freestanding 1T-SnS2 monolayer with one Cr adatom
functional: HSE
remark: the adatom has sunk in, nearly as a split interstitial; not checked against measurements
binding energy of the free neutral atom to the sheet (positive if bound): 2.60 eV

freestanding 1T-HfSe2 monolayer with one Pd adatom
functional: r2SCAN+rVV10
remark: not checked against measurements
binding energy of the free neutral atom to the sheet (positive if bound): 3.63 eV

an adatom of Re on free-standing monolayer 2H-WS2
functional: rev-vdW-DF2
remark: the same atoms are lower as another defect; not checked against measurements
binding energy of the free neutral atom to the sheet (positive if bound): 1.34 eV

isolated Fe adatom on an unsupported hBN monolayer
functional: HSE
remark: not checked against measurements
binding energy of the free neutral atom to the sheet (positive if bound): 0.02 eV